Al$_{2}$BAs$_{3}$ (P3m1, no. 156), +1.2% shear strain between [1-100] and [0001] by rSCAN => calculated bandgap 0.61 eV
GaAlN2 (P-4m2) by PET-OMAD-S (machine-learned potential) => G$_{H}$ 106.2 GPa, VRH Young's modulus 267.8 GPa, C$_{11}$ 357.1 GPa, C$_{12}$ 59.97 GPa, C$_{13}$ 145.9 GPa, C$_{33}$ 267.1 GPa
rock-salt NaCl (Fm-3m) by GW (G₀W₀@LDA) => calculated bandgap 8.08 eV; vs experiment: band gap 8.5 eV (rock-salt, approximate)
InAlN2 (R3m), on the lattice of GaAlN2 by DFT (PBEsol) => average distance from each atom to its closest neighbor 1.852 Å, average distance from the In site to its 4 nearest neighbors 2.010 Å
Cu2RhPt (P4mm) by DFT (PBEsol) => density 13.70 g/cc, average distance from each atom to its closest neighbor 2.547 Å, unit-cell edge length a 2.693 Å, c-axis length 7.100 Å, average distance from the Cu site to its 12 nearest neighbors 2.596 Å
Al (Fm$\bar{3}$m, no. 225), +1% biaxial strain in the (110) plane, other dimensions held by PET-OMAD-S (machine-learned potential) => ΔE vs. the undeformed cell 1.870 meV per atom, ⟨σ$_{∥}$⟩ (tension positive) 1.802 GPa
rock-salt ZnO (Fm-3m), at 6 GPa by WC => hole effective mass (harmonic mean over directions) 0.749 m0; vs experiment: ZnO (wurtzite, P63mc) at ambient pressure: hole mass 0.59 m_e (single value)
BaAgTeF (P4/nmm) by PET-OMAD-S (machine-learned potential) => compression modulus 45 GPa
Al$_{2}$Au (Fm$\bar{3}$m, no. 225), on the lattice of AuIn2 by WC => density of electronic states g(E) within roughly 0.2 eV on either side of the Fermi level 0.397 states/eV per atom, average v$_{F}$ 9.823 10⁵ m/s
half-Heusler TiCoAs (F-43m) by DFT-LDA (remark: doubtful) => hole effective mass (harmonic mean over directions) 1.315 m0
NaCl-type CsBr by DFT (PBE) => G$_{H}$ 5.12 GPa, VRH Young's modulus 13.18 GPa, C$_{11}$ 23.37 GPa, C$_{12}$ 3.77 GPa, C$_{44}$ 3.21 GPa, highest phonon frequency at q = 0 for the cell used in the calculation 68.63 cm-1; vs experiment: CsBr (cubic, Pm-3m): shear modulus 8.8 GPa (polycrystal, 293 K), Young's modulus 23 GPa (293 K, polycrystalline average calculated from single-crystal elastic data)
SnCd$_{3}$Te$_{4}$ (P4/mmm, no. 123) by DFT (PBEsol) => atomic volume 27.9 Å^3/atom